Computed values

Within the mean of r2SCAN and BEEF-vdW, oxygen adsorbed on a single atomic layer of palladium over rhodium on iridium (111) is found to have a O adsorption energy at 1/4 ML of -0.988 eV, a change in work function at 1/4 ML of 0.79 eV and an energy of swapping the top two layers under oxygen of -0.11 eV/atom. Within PET-MAD (a learned potential), O* on Cu(111) is found to have a O adsorption energy at 1/4 ML of -2.70 eV, a O adsorption energy from 1/4 to 1/2 ML of -1.31 eV, a O adsorption energy from 1/2 to 1 ML of 0.429 eV and a upright O vibration at 1/4 ML of 475 cm⁻¹. oxygen on a monolayer of Mo on Ag(111) was studied in the mean of r2SCAN and BEEF-vdW, where its O adsorption energy at 1/4 ML equals -4.70 eV, its O adsorption energy from 1/4 to 1/2 ML equals -4.58 eV, its O adsorption energy from 1/2 to 1 ML equals -3.88 eV, its change in work function at 1/4 ML equals -0.53 eV, its upright O vibration at 1/4 ML equals 427 cm⁻¹ and its energy of swapping the top two layers under oxygen equals 1.7 eV/atom. Within r2SCAN (VASP, free layers: 2, k points: 12, layers: 4, spin orbit: False), oxygen chemisorbed on a one-atom-thick ruthenium overlayer on the (111) face of iridium at -3.8 percent strain is found to have a O adsorption energy at 1/4 ML of -2.81 eV, a O adsorption energy from 1/4 to 1/2 ML of -2.47 eV, a change in work function at 1/4 ML of 0.38 eV and a upright O vibration at 1/4 ML of 541 cm⁻¹. Within HSE06 (our DFT code), O* on Ir(111) is found to have a O adsorption energy at 1/4 ML of -1.25 eV, a O adsorption energy from 1/4 to 1/2 ML of -1.21 eV, a O adsorption energy from 1/2 to 1 ML of -0.366 eV and a change in work function at 1/4 ML of 0.68 eV. oxygen adsorbed on Pd(111) strained by -1.3% was studied in BEEF-vdW (Quantum ESPRESSO, free layers: 2, k points: 12, layers: 4), where its O adsorption energy at 1/4 ML equals -1.12 eV, its O adsorption energy from 1/4 to 1/2 ML equals -0.347 eV, its O adsorption energy from 1/2 to 1 ML equals 0.902 eV and its upright O vibration at 1/4 ML equals 446 cm⁻¹. Within BEEF-vdW (Quantum ESPRESSO), the monolayer Fe/Cu(111) surface with adsorbed oxygen is found to have a O adsorption energy at 1/4 ML of -3.23 eV, a O adsorption energy from 1/4 to 1/2 ML of -2.51 eV, a O adsorption energy from 1/2 to 1 ML of -1.85 eV and a change in work function at 1/4 ML of 0.44 eV. oxygen adsorbed on Sc(0001) strained by -4% was studied in the mean of r2SCAN and BEEF-vdW, where its O adsorption energy at 1/4 ML equals -6.26 eV, its O adsorption energy from 1/4 to 1/2 ML equals -6.29 eV, its O adsorption energy from 1/2 to 1 ML equals -6.33 eV, its change in work function at 1/4 ML equals 0.02 eV, its upright O vibration at 1/4 ML equals 343 cm⁻¹ and its energy of swapping the top two layers under oxygen equals 0.00 eV/atom. O* on Ni(111) was studied in r2SCAN (our DFT code, four layers), where its O adsorption energy at 1/4 ML equals -2.61 eV, its O adsorption energy from 1/4 to 1/2 ML equals -1.65 eV, its O adsorption energy from 1/2 to 1 ML equals -0.0457 eV, its change in work function at 1/4 ML equals 0.91 eV and its upright O vibration at 1/4 ML equals 511 cm⁻¹. O_ads on Ru/W(110) capped with one monolayer of Mo (strain = -4.5%) was studied in the mean of r2SCAN and BEEF-vdW (remark: the structure didn't stay intact), where its O adsorption energy at 1/4 ML equals -5.21 eV, its O adsorption energy from 1/4 to 1/2 ML equals -3.91 eV, its O adsorption energy from 1/2 to 1 ML equals -2.93 eV and its energy of swapping the top two layers under oxygen equals 0.34 eV/atom. oxygen on a +5% strained nickel (111) surface with a layer of zinc just beneath the top atomic layer was studied in PET-MAD (a learned potential), where its O adsorption energy at 1/4 ML equals -3.73 eV, its O adsorption energy from 1/4 to 1/2 ML equals -2.82 eV, its O adsorption energy from 1/2 to 1 ML equals -1.21 eV and its upright O vibration at 1/4 ML equals 507 cm⁻¹. Within BEEF-vdW (VASP), oxygen adsorbed on Au(111) strained by +2% is found to have a O adsorption energy at 1/4 ML of -0.0905 eV and a change in work function at 1/4 ML of 0.57 eV.